Computed values

- amorphous Ga-Zn oxide (Ga:Zn = 2:1), O atom (bonded to 2 Ga and 1 Zn at 1.82 to 1.89 Å), defect-free, quenched sample 5: LAK on r2SCAN geometries (remark: such values missed their lab check; a learned potential made the glass) ¹⁷O C_Q 4.90 MHz
- amorphous In-Zn oxide (In:Zn = 5:1), O atom (bonded to 4 In; 3.72 Å from the defect) at an O vacancy holding one H (charge +1; as H on metal; the missing O was bonded to 4 In; nearest metals In at 2.0 Å, In at 2.3 Å, In at 2.5 Å, In at 2.9 Å and Zn at 3.4 Å): HSE06 on r2SCAN geometries (remark: such values missed their lab check; a learned potential made the glass; the sign means little, as η is near 1) ¹⁷O C_Q -2.96 MHz